otherwise H-covered Si(001)-(2×1) with SB steps (rebonded), reaction Si2H6(g) → SiH3* + SiH3* (dissociative adsorption) at the two atoms of the upper terrace's last dimer (bare Si and bare Si), 4.73 nm² cell / r²SCAN+rVV10 / d_Si–Si in the final state (FS), shorter of two bonds formed 2.34 Å / larger of the two new Si–Si bond distances in the product structure 2.34 Å
clean Ge(001)-2×1, with its top layer of Si, reaction Si2H6(g) → Si2H5* + H* (dissociative adsorption) at the two atoms of one dimer (bare Si and bare Si), 2.56 nm² cell / r²SCAN+rVV10 / new Si-Si bond length in the product 2.35 Å / H-Si internuclear distance across the new bond in the optimized product structure 1.49 Å